Calculated properties

MgZnNF in P-6m2, No. 187, biaxial ε_∥ = -1%, (0001) plane by PBEsol → lowest optical-branch frequency at the BZ center (negative for an imaginary mode) 135.8 cm⁻¹
zinc-blende ZnS in F-43m, No. 216, biaxial ε_∥ = -1%, (111) plane by PBE → lowest optical-branch frequency at the BZ center (negative for an imaginary mode) 265.1 cm⁻¹, average ε_∞ 5.915, isotropically averaged refractive index n(λ → ∞) 2.432, birefringence n_∥ − n_⊥ relative to the optic axis 0.021; vs experimental value: unstrained ZnS (cubic, F-43m): electronic permittivity 5.1 (298 K); unstrained ZnS (wurtzite, P63mc): size of the birefringence 0.004 (single crystal, at 1400 nm); unstrained ZnS (zincblende, F-43m): refractive index 2.37 (average index)
tetragonal potassium niobate by PET-MAD-S 1.6 (machine-learned potential) → lowest optical-branch frequency at the BZ center (negative for an imaginary mode) -122.2 cm⁻¹
SrBe₃O₄ in P-62c, No. 190 by PBE → lowest optical-branch frequency at the BZ center (negative for an imaginary mode) 95.02 cm⁻¹, average ε_∞ 3.140, isotropically averaged refractive index n(λ → ∞) 1.772, birefringence n_∥ − n_⊥ relative to the optic axis 0.017
BaHg3 in Pm-3m by r²SCAN → lowest optical-branch frequency at the BZ center (negative for an imaginary mode) 16.16 cm⁻¹
LaAu in Cmcm by SevenNet-l3i5 (machine-learned potential) → lowest optical-branch frequency at the BZ center (negative for an imaginary mode) 36.89 cm⁻¹
SbAlP2 in R3m by PBE → lowest optical-branch frequency at the BZ center (negative for an imaginary mode) 56.03 cm⁻¹
BeZnSe₂ in P3m1, No. 156, +1.5% shear, axes [0001] and [11-20] by PET-OMat-S+D3(BJ) (machine-learned potential) → lowest optical-branch frequency at the BZ center (negative for an imaginary mode) 70.15 cm⁻¹
In2BAs3 in Imm2 by PBEsol → lowest optical-branch frequency at the BZ center (negative for an imaginary mode) 45.83 cm⁻¹
WP in P-6m2 by r²SCAN → lowest optical-branch frequency at the BZ center (negative for an imaginary mode) 395.1 cm⁻¹
LiCaGa in P-6m2, No. 187 by PBEsol → lowest optical-branch frequency at the BZ center (negative for an imaginary mode) 48.07 cm⁻¹
VNb₂WC₄ in Pmm2, No. 25 by MACE-MPA-0 (machine-learned potential) → lowest optical-branch frequency at the BZ center (negative for an imaginary mode) 80.80 cm⁻¹